Simulation summary

- a-InGaZnO4 at a low density of 4.75 g/cm³, O atom (bonded to 1 In, 1 Ga and 2 Zn; 3.11 Å from the defect) at interstitial H (charge -1; as H on metal; nearest metals Zn at 1.6 Å, In at 2.1 Å, Zn at 2.1 Å, Ga at 3.0 Å and In at 3.2 Å): LAK on r2SCAN geometries (remark: such values missed their lab check; a learned potential made the glass; usually not the lowest form at this charge) ¹⁷O quadrupolar coupling constant C_Q -2.87 MHz